Calculated properties

compound & system & functional & remark & result \\
\hline
a-HfO$_2$ (6.7 OH nm⁻²) bearing Ru(chd)(CO)$_2$* from Ru(chd)(CO)$_3$ → Ru(chd)(CO)$_2$* + CO & reaction Ru(chd)(CO)2* + H2 → Ru(chd)(CO)(H2)* + CO, simulation cell cross-section 1.19 nm² & r²SCAN+rVV10 & not checked against measurements; one patch of a glass that a learned potential made & activation barrier from the adsorbed state 1.53 eV; transition-state energy relative to the separated reactants 1.43 eV; reaction energy before product desorption, relative to the separated reactants 1.41 eV; reaction energy to the fully separated products, referenced to the separated reactants 1.67 eV; reaction energy for desorption of the gaseous product 0.26 eV \\
clean TiN(100) & MoCl5 adsorbed on a full inhibitor layer of 2,2,6,6-tetramethyl-3,5-heptanedione (enol) (bound by Hthd → C11H19O2* + ½ H2; 1.7 per nm²), less one molecule per cell,, simulation cell cross-section 1.78 nm² & transition-state theory on rev-vdW-DF2//r²SCAN+rVV10 & not checked against measurements; its electronic state is in doubt; with estimated vibrations & Arrhenius desorption activation energy of the intact molecule at 400 °C 5.72 eV; decadic logarithm of the molecular desorption rate constant in s⁻¹ at 250 °C -35.9; decadic logarithm of the molecular desorption rate constant in s⁻¹ at 400 °C -23.6; decadic logarithm of the molecular desorption rate constant in s⁻¹ at 550 °C -15.8 \\